Pt3RhAl4 [R3] by MACE-MPA-0 (machine-learned potential) => volume 14 Å³ per atom
zinc-blende MgSe by DFT (LDA) => formation energy -1.2 eV per atom [measured: MgSe (rocksalt, Fm-3m): formation enthalpy = -272.3 kJ/mol (298 K)]
MoAl2 [Fm-3m, #225], lattice fixed to that of Al2Cu by DFT (PBEsol) (remark: doubtful) => net magnetic moment 0.1 μB per atom
TiZr2GeO8 [Cm, #8], -3.6% (010) biaxial strain by DFT (LDA) (remark: doubtful) => hole mass (harmonic mean over directions) 2.984 m_e